Computed values

We ran TASK on V_O near the SiO2/Si(110) interface (a-SiO2 side, 0.6 Å from interface 2, site with 2 Si nearest neighbors) (remark: one site in one model; shallow levels aren't counted) and found that its thermodynamically stable charge state across the entire band gap of Si is 0.00 e.